Formula & Space group & Theory & Compression modulus [GPa] \\
\hline
Cu3S2 & R-3m, rhombohedral & r²SCAN & 92 \\
Pb2NiF6 & P-3, trigonal & r²SCAN+U+rVV10 & 83 \\
GaAl2Ge2As3 & R3m & r²SCAN & 73 \\
SeO2 (selenium dioxide) & Pbcm, orthorhombic & r²SCAN+rVV10 & 31 \\
BaLuHO2 & P3221, trigonal & r²SCAN & 94 \\
Tm3Rh2Ge2 & Pbcm, orthorhombic & r²SCAN & 110 \\
YMo3O6 & P-1 & r²SCAN & 169 \\
CoPSe (cobalt phosphoselenide) & Pbca, orthorhombic & r²SCAN+rVV10 & 146 \\